Simulation summary

Compound, Case, Method, Result
gaseous SiF2(NEtMe)⁻, "singlet, anion of: (ethylmethylamido)difluorosilicon", ωB97X-D3(BJ), Si-F distance (center to ligand) 1.691 Å; Si-N distance 1.788 Å; F-Si-F angle 94 degrees; smallest F-Si-N angle 98 degrees; largest F-Si-N angle 99 degrees
association complex formed by InF3 and SiH2Cl2 in the gas phase before they exchange ligands to yield InClF2 and SiH2ClF, singlet, ωB97X-D3(BJ), Si-F distance (bond that the reaction forms) 2.42 Å; Si-F Mayer bond order (bond that the reaction forms) 0.17
post-reaction complex of the ligand exchange MoF5 + SiH2Cl2 → MoClF4 + SiH2ClF in the gas phase, doublet, ωB97X-D3(BJ), Si-F distance (bond that the reaction forms) 1.65 Å; Si-F Mayer bond order (bond that the reaction forms) 0.85
homogeneous gas-phase protolytic reaction between SiF4 and HI producing SiF3I and HF, -, ωB97X-D3(BJ), Si-F distance (reacting bond in the first reactant) 1.57 Å; Si-F Mayer bond order (reacting bond in the first reactant) 1.20; Hirshfeld charge on the Si in the first reactant 0.69 e; H-I distance (reacting bond in the second reactant) 1.61 Å; H-I Mayer bond order (reacting bond in the second reactant) 0.99
gaseous SiF2⁺, "doublet, cation of: silicon difluoride", ωB97X-D3(BJ), Si-F distance (center to ligand) 1.538 Å; F-Si-F angle 120 degrees
gaseous SiF(NCO), name: fluoro(isocyanato)silicon, ωB97X-D3(BJ), Si-F distance 1.609 Å; Si-N distance 1.735 Å; F-Si-N angle 99 degrees
reactant-side complex on the gas-phase potential energy surface for MoO2Br2 + SiF(OSiH3)3 → MoO(OSi(OSiH3)3)Br2F, singlet; second reactant: a molecular model of a fluoride; surface modeled: silica, ωB97X-D3(BJ), Si-F distance (bond that the reaction breaks) 1.58 Å; Si-F Mayer bond order (bond that the reaction breaks) 1.22; Mo-F distance (bond that the reaction forms) 3.87 Å; Mo-F Mayer bond order (bond that the reaction forms) 0.00; Si-O distance (bond that the reaction forms) 2.96 Å; Si-O Mayer bond order (bond that the reaction forms) 0.00
the transition state of the gas-phase ligand exchange AlF3 + SiH2I2 → AlF2I + SiH2FI, singlet path, ωB97X-D3(BJ), Si-F distance (forming bond) 1.85 Å; Si-F Mayer bond order (forming bond) 0.55